First-principles data

F replacing S (FS) in molybdenite (molybdenum disulfide) [P63/mmc] (overall spin moment 0 μB when the defect charge is +1, 1 μB when it is 0) was studied in HISS, where its mass-weighted lattice relaxation ΔQ between the +1 and 0 charge states equals 2.43 amu^½ Å and its ΔR_max between charge states +1 and 0 equals 0.31 Å.
The N–N complex (NO–NO) in monoclinic hafnium oxide [P21/c] (O sites: CN = 3 to Hf, d_avg = 2.08 Å, and CN = 3 to Hf, d_avg = 2.08 Å, M = 0 μB (q = 0), 1 μB (q = -1), metastable at q = -1) was studied in HISS (remark: it has rearranged away from the named sites; one charge is never the lowest (negative U)), where its mass-weighted lattice relaxation ΔQ between the 0 and -1 charge states equals 3.92 amu^½ Å and its ΔR_max between charge states 0 and -1 equals 0.30 Å.
The vacancy–O complex (V_Ge–O_i) in germanium-I (overall spin moment 1 μB when the defect charge is -1, 0 μB when it is -2) was studied in HSE, where its mass-weighted lattice relaxation ΔQ between the -1 and -2 charge states equals 2.76 amu^½ Å and its ΔR_max between charge states -1 and -2 equals 0.14 Å.
Within HSE, the P–F complex (P_N–F_i) in hexagonal gallium nitride (total spin moment of 0 μB in the +3 charge state and 1 μB in the +2 charge state, with a metastable structure in the +2 charge state) (remark: it has rearranged away from the named sites; one charge is never the lowest (negative U)) is found to have a mass-weighted lattice relaxation ΔQ between the +3 and +2 charge states of 4.10 amu^½ Å and a ΔR_max between charge states +3 and +2 of 0.28 Å.
Within HISS, Pb on Zn's site in zinc-blende ZnS [F-43m] (net spin 0 μB at charge +2 and 1 μB at charge +1) is found to have a mass-weighted lattice relaxation ΔQ between the +2 and +1 charge states of 2.13 amu^½ Å and a ΔR_max between charge states +2 and +1 of 0.14 Å.
H_i near the a-HfO2/a-In2O3 interface (amorphous In2O3 layer, 3.2 Å away from interface 1, bonded to 1 oxygen when the charge is +1 and to 1 indium when it is -1) was studied in HSE (remark: one site in one model; one charge is only metastable; includes a wider rearrangement of the stack; this method missed its lab check; includes rebonding), where its 1D configuration coordinate offset ΔQ, charge states +1/0 equals 17.4 amu^½ Å.
The O–vacancy complex (OAs–VAs) in zinc blende gallium arsenide [F-43m] (overall spin moment 0 μB when the defect charge is 0, 1 μB when it is -1) was studied in HSE (remark: one charge is never the lowest (negative U); the same atoms are lower as another defect), where its mass-weighted lattice relaxation ΔQ between the 0 and -1 charge states equals 4.32 amu^½ Å and its ΔR_max between charge states 0 and -1 equals 0.43 Å.
Interstitial C in monoclinic ZrO2 [P21/c] (net spin 0 μB at charge +4 and 1 μB at charge +3, in a metastable form at charge +4) was studied in DD-r²SCAN (remark: one charge is never the lowest (negative U)), where its mass-weighted lattice relaxation ΔQ between the +4 and +3 charge states equals 2.64 amu^½ Å and its ΔR_max between charge states +4 and +3 equals 0.39 Å.
Within HSE, Si on Hf's site near the interface of monoclinic HfO2(001) on amorphous SiO2 (3.9 Å from interface 1 on the m-HfO2 side, 7-fold O-coordinated site) (remark: one site in one model; this method missed its lab check; includes rebonding) is found to have a 1D configuration coordinate offset ΔQ, charge states 0/-2 of 12.3 amu^½ Å.
Within r²SCAN, the Si–vacancy pair (SiC–VC) in cubic diamond (carbon) (overall spin moment 2 μB when the defect charge is 0, 1 μB when it is -1) is found to have a mass-weighted lattice relaxation ΔQ between the 0 and -1 charge states of 0.21 amu^½ Å and a ΔR_max between charge states 0 and -1 of 0.03 Å.
Within HISS, N replacing O (NO) in HZO [Pc] (O position, neighbour shell 2 Hf + 1 Zr averaging 2.11 Å, spin moment 0 μB at q = +1, 1 μB at q = 0) (remark: one charge is never the lowest (negative U)) is found to have a mass-weighted lattice relaxation ΔQ between the +1 and 0 charge states of 6.17 amu^½ Å and a ΔR_max between charge states +1 and 0 of 0.86 Å.
O vacancy close to the Si(001)/HfSiO4 interface (HfSiO4/Si(001) interface 1 (upper Si face), 4.0 Å into the a-HfSiO4, site coordinated by 2 Hf and 1 Si) was studied in HSE (remark: one site in one model; this method missed its lab check; includes rebonding), where its 1D configuration coordinate offset ΔQ, charge states +1/0 equals 18.4 amu^½ Å.
Within HSE, N vacancy close to the Si(111)/Si3N4 interface (interface 1, depth 3.2 Å into a-Si3N4, 3 silicon neighbors) (remark: one site in one model; this method missed its lab check; includes rebonding) is found to have a 1D configuration coordinate offset ΔQ, charge states 0/-1 of 4.4 amu^½ Å.
B on Si's site next to Si on N's site in beta-Si3N4 [P63/m] (on the N site with 3 Si neighbours at a mean 1.73 Å, net spin 1 μB at charge +1 and 0 μB at charge 0) was studied in r²SCAN (remark: the same atoms are lower as another defect), where its mass-weighted lattice relaxation ΔQ between the +1 and 0 charge states equals 1.06 amu^½ Å and its ΔR_max between charge states +1 and 0 equals 0.17 Å.
Within r²SCAN, a vacancy of As in cubic BAs [F-43m] (net spin 1 μB at charge 0 and 0 μB at charge -1) (remark: the same atoms are lower as another defect; the spin is unsure; may be a broken-symmetry spin state) is found to have a mass-weighted lattice relaxation ΔQ between the 0 and -1 charge states of 0.80 amu^½ Å and a ΔR_max between charge states 0 and -1 of 0.04 Å.
Te replacing O (TeO) in alpha-alumina (total spin moment of 1 μB in the +3 charge state and 0 μB in the +2 charge state, with a metastable structure in the +2 charge state) was studied in r²SCAN (remark: one charge is never the lowest (negative U)), where its mass-weighted lattice relaxation ΔQ between the +3 and +2 charge states equals 3.04 amu^½ Å and its ΔR_max between charge states +3 and +2 equals 0.22 Å.
Within DD-r²SCAN, vanadium (V, which isn't a vacancy) on La's site in hexagonal La2O3 [P-3m1] (net spin 2 μB at charge 0 and 3 μB at charge -1) is found to have a mass-weighted lattice relaxation ΔQ between the 0 and -1 charge states of 7.70 amu^½ Å and a ΔR_max between charge states 0 and -1 of 0.82 Å.
Within r²SCAN, As on Si's site next to interstitial H in 4H-SiC [P63mc] (on the quasi-cubic site of Si, net spin 1 μB at charge +1 and 0 μB at charge 0, in a metastable form at charge +1) (remark: one charge is never the lowest (negative U)) is found to have a mass-weighted lattice relaxation ΔQ between the +1 and 0 charge states of 0.96 amu^½ Å and a ΔR_max between charge states +1 and 0 of 0.16 Å.
Within DD-r²SCAN, the Zr–vacancy complex (ZrSi–VO) in alpha-quartz silica (overall spin moment 0 μB when the defect charge is 0, 1 μB when it is -1) is found to have a mass-weighted lattice relaxation ΔQ between the 0 and -1 charge states of 2.34 amu^½ Å and a ΔR_max between charge states 0 and -1 of 0.20 Å.
Within HISS, the Bi–Pt complex (BiSi–PtSi) in diamond cubic silicon (overall spin moment 0 μB when the defect charge is +1, 1 μB when it is 0) (remark: the spin is unsure) is found to have a mass-weighted lattice relaxation ΔQ between the +1 and 0 charge states of 8.13 amu^½ Å and a ΔR_max between charge states +1 and 0 of 0.39 Å.
Within HSE, the Be–vacancy complex (BeAl–VN) in wurtzite aluminum nitride (overall spin moment 1 μB when the defect charge is +1, 0 μB when it is 0) is found to have a mass-weighted lattice relaxation ΔQ between the +1 and 0 charge states of 2.34 amu^½ Å and a ΔR_max between charge states +1 and 0 of 0.33 Å.
Within HSE, interstitial oxygen near the Si(001)/SiO2 interface (model 2) (depth 5.7 Å in amorphous SiO2 measured from interface 2, bonds to 1 O and 1 Si in the 0 charge state and to 2 Si in the -2 state) (remark: one site in one model; a metastable level; this method missed its lab check; includes rebonding) is found to have a 1D configuration coordinate offset ΔQ, charge states -1/-2 of 12.8 amu^½ Å.
The Ca–vacancy complex (CaGa–VO) in β-gallium oxide (Ga site with 4 O neighbours at a mean 1.84 Å and O site with 3 Ga neighbours at a mean 1.91 Å, magnetic moment 1 μ_B at q = +2 and 0 μ_B at q = +1, metastable configuration at q = +1) was studied in HSE, where its mass-weighted lattice relaxation ΔQ between the +2 and +1 charge states equals 2.74 amu^½ Å and its ΔR_max between charge states +2 and +1 equals 0.20 Å.
An O antisite on the N site (ON) in disilicon dinitride oxide [Cmc21] (total spin moment of 0 μB in the -1 charge state and 1 μB in the -2 charge state, with a metastable structure in the -1 charge state) was studied in HISS (remark: one charge is never the lowest (negative U)), where its mass-weighted lattice relaxation ΔQ between the -1 and -2 charge states equals 4.87 amu^½ Å and its ΔR_max between charge states -1 and -2 equals 0.47 Å.
O_i near the a-HfO2/a-InGa3Zn2O8 interface (0.0 Å into amorphous HfO2 from interface 2, bonded to 2 O at charge +2 and to 2 Hf + 1 In + 1 Zn at charge -2) was studied in HSE (remark: one site in one model; a metastable level; includes a wider rearrangement of the stack; the defect moves or rebonds away from this site; not converged with the cell's size; this method missed its lab check; includes rebonding), where its 1D configuration coordinate offset ΔQ, charge states 0/-1 equals 27.5 amu^½ Å.
The Sn–Zn complex (SnIn–ZnGa) in IGZO [P2/m] (cation-ordered structure, In site coordinated by 6 O, average distance 2.19 Å, total magnetic moment 1 μB for q = +1 and 0 μB for q = 0) was studied in DD-r²SCAN, where its mass-weighted lattice relaxation ΔQ between the +1 and 0 charge states equals 2.96 amu^½ Å and its ΔR_max between charge states +1 and 0 equals 0.17 Å.
Within HSE, interstitial O near the interface of Al2SiO5 on GaN(0001) (4.6 Å into the amorphous Al2SiO5 from interface 2, the N face, (000-1), of GaN against Al2SiO5, bonded to 2 Al + 1 O at charge 0, bonded to 2 Al at charge -2) (remark: one site in one model; a metastable level; its depth differs with its charge; this method missed its lab check; includes rebonding) is found to have a 1D configuration coordinate offset ΔQ, charge states 0/-1 of 10.9 amu^½ Å.
Within HSE, an O vacancy near the interface of monoclinic ZrO2(001) on amorphous SiO2 (interface 2, depth 3.5 Å into a-SiO2, 2 silicon neighbors) (remark: one site in one model; a metastable level; a nearby site is lower; a lower state of another sort isn't counted; includes a wider rearrangement of the stack; this method missed its lab check; includes rebonding) is found to have a 1D configuration coordinate offset ΔQ, charge states +2/+1 of 18.1 amu^½ Å.
Re replacing Cd (ReCd) in zinc blende cadmium telluride [F-43m] (overall spin moment 1 μB when the defect charge is +2, 0 μB when it is +1) was studied in HISS, where its mass-weighted lattice relaxation ΔQ between the +2 and +1 charge states equals 3.03 amu^½ Å and its ΔR_max between charge states +2 and +1 equals 0.10 Å.
Within HISS, N replacing O (NO) in anatase titanium dioxide (total spin moment of 2 μB in the +3 charge state and 1 μB in the +2 charge state, with a metastable structure in the +3 charge state) (remark: one charge is never the lowest (negative U)) is found to have a mass-weighted lattice relaxation ΔQ between the +3 and +2 charge states of 4.80 amu^½ Å and a ΔR_max between charge states +3 and +2 of 0.79 Å.
Within HSE06+D3(BJ), a Se vacancy near the interface of h-BN on monolayer WSe2 (1.6 Å into the monolayer WSe2 from interface 2, at a site bonded to 3 W) (remark: one site in one model; includes a wider rearrangement of the stack; not converged with the cell's size; this method missed its lab check) is found to have a 1D configuration coordinate offset ΔQ, charge states 0/-1 of 2.4 amu^½ Å.
A N vacancy (VN) in boron nitride [F-43m] (overall spin moment 1 μB when the defect charge is +2, 0 μB when it is +1) was studied in DD-r²SCAN, where its mass-weighted lattice relaxation ΔQ between the +2 and +1 charge states equals 1.00 amu^½ Å and its ΔR_max between charge states +2 and +1 equals 0.14 Å.